Simulation summary

r2SCAN+rVV10 gives PdY₄Te₂Se (space group #10) an absorption cross section per particle volume (C_abs/V) for a small sphere immersed in water, 400 to 700 nm of 15 μm²/μm³ and an absorption cross section per particle volume (C_abs/V) for a small sphere immersed in water, 700 to 1350 nm of 14 μm²/μm³.
r²SCAN predicts that ZnMg₃Ca (space group #11) has an absorption cross section per particle volume (C_abs/V) for a small sphere immersed in water, 400 to 700 nm of 16 μm²/μm³ and an absorption cross section per particle volume (C_abs/V) for a small sphere immersed in water, 700 to 1350 nm of 3.3 μm²/μm³.
r²SCAN gives ZrCuAu (space group I4mm) an absorption cross section per particle volume (C_abs/V) for a small sphere immersed in water, 400 to 700 nm of 14 μm²/μm³ and an absorption cross section per particle volume (C_abs/V) for a small sphere immersed in water, 700 to 1350 nm of 4.4 μm²/μm³.
r2SCAN+rVV10 gives CoPdTe4 (space group C2/m) an absorption cross section per particle volume (C_abs/V) for a small sphere immersed in water, 400 to 700 nm of 17 μm²/μm³ and an absorption cross section per particle volume (C_abs/V) for a small sphere immersed in water, 700 to 1350 nm of 4.4 μm²/μm³.
r²SCAN predicts that Au₉Pd₂Sr₃ (space group #71) has an absorption cross section per particle volume (C_abs/V) for a small sphere immersed in water, 400 to 700 nm of 22 μm²/μm³ and an absorption cross section per particle volume (C_abs/V) for a small sphere immersed in water, 700 to 1350 nm of 6.6 μm²/μm³.
r²SCAN predicts that Ti2TaRh (space group P4/mmm) has an absorption cross section per particle volume (C_abs/V) for a small sphere immersed in water, 400 to 700 nm of 13 μm²/μm³ and an absorption cross section per particle volume (C_abs/V) for a small sphere immersed in water, 700 to 1350 nm of 3.9 μm²/μm³.
r²SCAN gives Bi₂Au₃Pd₄ (space group #12) an absorption cross section per particle volume (C_abs/V) for a small sphere immersed in water, 400 to 700 nm of 18 μm²/μm³ and an absorption cross section per particle volume (C_abs/V) for a small sphere immersed in water, 700 to 1350 nm of 5.3 μm²/μm³.
r²SCAN gives Os₈Y₃B₆ (space group #69) an absorption cross section per particle volume (C_abs/V) for a small sphere immersed in water, 400 to 700 nm of 17 μm²/μm³ and an absorption cross section per particle volume (C_abs/V) for a small sphere immersed in water, 700 to 1350 nm of 4.8 μm²/μm³.
r²SCAN predicts that Al₃CoSc (space group #62) has an absorption cross section per particle volume (C_abs/V) for a small sphere immersed in water, 400 to 700 nm of 14 μm²/μm³ and an absorption cross section per particle volume (C_abs/V) for a small sphere immersed in water, 700 to 1350 nm of 7.3 μm²/μm³.
r²SCAN predicts that CrB-type AlZr has an absorption cross section per particle volume (C_abs/V) for a small sphere immersed in water, 400 to 700 nm of 15 μm²/μm³ and an absorption cross section per particle volume (C_abs/V) for a small sphere immersed in water, 700 to 1350 nm of 6.2 μm²/μm³.
r²SCAN gives AlGa₆Ag₂ (space group #146) an absorption cross section per particle volume (C_abs/V) for a small sphere immersed in water, 400 to 700 nm of 5.2 μm²/μm³ and an absorption cross section per particle volume (C_abs/V) for a small sphere immersed in water, 700 to 1350 nm of 1.5 μm²/μm³.
r²SCAN gives PtV₂Ta (space group #131) an absorption cross section per particle volume (C_abs/V) for a small sphere immersed in water, 400 to 700 nm of 11 μm²/μm³ and an absorption cross section per particle volume (C_abs/V) for a small sphere immersed in water, 700 to 1350 nm of 3.0 μm²/μm³.
r²SCAN predicts that InVRu₂ (space group #123) has an absorption cross section per particle volume (C_abs/V) for a small sphere immersed in water, 400 to 700 nm of 6.8 μm²/μm³ and an absorption cross section per particle volume (C_abs/V) for a small sphere immersed in water, 700 to 1350 nm of 2.5 μm²/μm³.
r²SCAN predicts that Ga₂Zn₂Au₂Ca (space group #166) has an absorption cross section per particle volume (C_abs/V) for a small sphere immersed in water, 400 to 700 nm of 22 μm²/μm³ and an absorption cross section per particle volume (C_abs/V) for a small sphere immersed in water, 700 to 1350 nm of 4.1 μm²/μm³.
r2SCAN+rVV10 gives HgGaBr (space group P3m1) an absorption cross section per particle volume (C_abs/V) for a small sphere immersed in water, 400 to 700 nm of 5.5 μm²/μm³ and an absorption cross section per particle volume (C_abs/V) for a small sphere immersed in water, 700 to 1350 nm of 0.39 μm²/μm³.
r²SCAN predicts that InGa3Sn3 (space group R-3) has an absorption cross section per particle volume (C_abs/V) for a small sphere immersed in water, 400 to 700 nm of 5.4 μm²/μm³ and an absorption cross section per particle volume (C_abs/V) for a small sphere immersed in water, 700 to 1350 nm of 1.5 μm²/μm³.
r²SCAN gives thiospinel Ti₂CuS₄ an absorption cross section per particle volume (C_abs/V) for a small sphere immersed in water, 400 to 700 nm of 18 μm²/μm³ and an absorption cross section per particle volume (C_abs/V) for a small sphere immersed in water, 700 to 1350 nm of 6.6 μm²/μm³.
r²SCAN predicts that Pt₃Si₄ (space group #12) has an absorption cross section per particle volume (C_abs/V) for a small sphere immersed in water, 400 to 700 nm of 20 μm²/μm³ and an absorption cross section per particle volume (C_abs/V) for a small sphere immersed in water, 700 to 1350 nm of 7.0 μm²/μm³.
r²SCAN predicts that Au₄Mg₇Ca₃ (space group #12) has an absorption cross section per particle volume (C_abs/V) for a small sphere immersed in water, 400 to 700 nm of 24 μm²/μm³ and an absorption cross section per particle volume (C_abs/V) for a small sphere immersed in water, 700 to 1350 nm of 2.9 μm²/μm³.
r²SCAN predicts that Ir₂HfScCa (space group #119) has an absorption cross section per particle volume (C_abs/V) for a small sphere immersed in water, 400 to 700 nm of 15 μm²/μm³ and an absorption cross section per particle volume (C_abs/V) for a small sphere immersed in water, 700 to 1350 nm of 7.1 μm²/μm³.
r²SCAN predicts that SnNb₄SiC₂ (space group #187) has an absorption cross section per particle volume (C_abs/V) for a small sphere immersed in water, 400 to 700 nm of 13 μm²/μm³ and an absorption cross section per particle volume (C_abs/V) for a small sphere immersed in water, 700 to 1350 nm of 5.3 μm²/μm³.
r²SCAN gives Pd₂Mg₁₀La (space group #69) an absorption cross section per particle volume (C_abs/V) for a small sphere immersed in water, 400 to 700 nm of 20 μm²/μm³ and an absorption cross section per particle volume (C_abs/V) for a small sphere immersed in water, 700 to 1350 nm of 3.8 μm²/μm³.
r²SCAN gives PdCa₂Si₃ (space group #69) an absorption cross section per particle volume (C_abs/V) for a small sphere immersed in water, 400 to 700 nm of 14 μm²/μm³ and an absorption cross section per particle volume (C_abs/V) for a small sphere immersed in water, 700 to 1350 nm of 8.5 μm²/μm³.
r²SCAN predicts that Ru₂La₃ (space group #167) has an absorption cross section per particle volume (C_abs/V) for a small sphere immersed in water, 400 to 700 nm of 11 μm²/μm³ and an absorption cross section per particle volume (C_abs/V) for a small sphere immersed in water, 700 to 1350 nm of 4.4 μm²/μm³.
r2SCAN+rVV10 gives SnHgAg₂Se₂S₂ (space group #42) an absorption cross section per particle volume (C_abs/V) for a small sphere immersed in water, 400 to 700 nm of 8.4 μm²/μm³ and an absorption cross section per particle volume (C_abs/V) for a small sphere immersed in water, 700 to 1350 nm of 2.9 μm²/μm³.
r²SCAN gives RhP (space group Pnma) an absorption cross section per particle volume (C_abs/V) for a small sphere immersed in water, 400 to 700 nm of 9.3 μm²/μm³ and an absorption cross section per particle volume (C_abs/V) for a small sphere immersed in water, 700 to 1350 nm of 6.4 μm²/μm³.
r²SCAN predicts that GaIrFe₂ (space group #123) has an absorption cross section per particle volume (C_abs/V) for a small sphere immersed in water, 400 to 700 nm of 15 μm²/μm³ and an absorption cross section per particle volume (C_abs/V) for a small sphere immersed in water, 700 to 1350 nm of 3.7 μm²/μm³.
r²SCAN gives Nb₁₀Ge₆S (space group #162) an absorption cross section per particle volume (C_abs/V) for a small sphere immersed in water, 400 to 700 nm of 14 μm²/μm³ and an absorption cross section per particle volume (C_abs/V) for a small sphere immersed in water, 700 to 1350 nm of 4.1 μm²/μm³.
r²SCAN predicts that GaTi₂N MAX phase has an absorption cross section per particle volume (C_abs/V) for a small sphere immersed in water, 400 to 700 nm of 14 μm²/μm³ and an absorption cross section per particle volume (C_abs/V) for a small sphere immersed in water, 700 to 1350 nm of 5.1 μm²/μm³.
r²SCAN predicts that Zn₂Au₂Ag (space group #12) has an absorption cross section per particle volume (C_abs/V) for a small sphere immersed in water, 400 to 700 nm of 19 μm²/μm³ and an absorption cross section per particle volume (C_abs/V) for a small sphere immersed in water, 700 to 1350 nm of 1.7 μm²/μm³.
r²SCAN predicts that AuIrZr₆ (space group #139) has an absorption cross section per particle volume (C_abs/V) for a small sphere immersed in water, 400 to 700 nm of 16 μm²/μm³ and an absorption cross section per particle volume (C_abs/V) for a small sphere immersed in water, 700 to 1350 nm of 3.7 μm²/μm³.
r²SCAN gives GaZnPtIr (space group #47) an absorption cross section per particle volume (C_abs/V) for a small sphere immersed in water, 400 to 700 nm of 16 μm²/μm³ and an absorption cross section per particle volume (C_abs/V) for a small sphere immersed in water, 700 to 1350 nm of 6.6 μm²/μm³.